{"formula": "Rh(111) (clean surface)", "case": "surface Rh atom (bonded to H and 9 Rh, and to Si of the adsorbate; 0.1 Å above the adsorbate-free surface's top heavy atom) beside reacted SiH2I2 (split into SiH (on Rh), H (on Rh) and 2 × I (on Rh)), areal coverage of 1.01 per square nanometer", "xc": "r2SCAN ΔSCF on r2SCAN+rVV10 geometries", "remark": "its lab check passed, but had no case like this; other products may be lower", "Rh 3d5/2 BE (vs. E_F, one-point calibration to experiment) [eV]": 307.07, "ΔE_B(Rh 3d5/2) relative to the substrate line [eV]": -0.15, "Rh 3d5/2 BE shift from the substrate line (initial-state part only) [eV]": -0.40, "relaxation contribution to the Rh 3d5/2 chemical shift with respect to the substrate peak [eV]": 0.25}